DFT results

(101)-oriented alpha-cristobalite SiO2 with 4.9 Q3 Si-OH surface sites per nm², band of the O-H stretch of hydrogen-bonded OH bonded to Hf (one mode per cell) at the reacting site before the step O-Hf(C5H5)(OH)2* + H2O → O-Hf(OH)3* + CpH (earlier: HfCp(NMe2)3 binds at O-H and loses NMe2 as HNMe2, then H2O replaces the grafted group's NMe2 with OH, releasing HNMe2 (twice)), A_cell = 1.6 nm² by r2SCAN+rVV10 (remark: such values missed their lab check in r2SCAN+rVV10) => harmonic wavenumber 3668 cm-1, harmonic wavenumber with D in place of H 2674 cm-1
OH/H-terminated Si(100)-(2×1) (one of each per dimer, all OH on the same side of the dimer row), band of the bend of SiH bonded to three Si (4 modes per cell) at the reacting site before the step O-H* + O-MoO2Cl* → (O)2MoO2* + HCl (earlier: MoO2Cl2 binds at O-H and loses Cl as HCl), A_cell = 1.2 nm² by PBEsol (remark: another conformer than in r2SCAN+rVV10) => harmonic wavenumber (intensity-weighted mean) 578 cm-1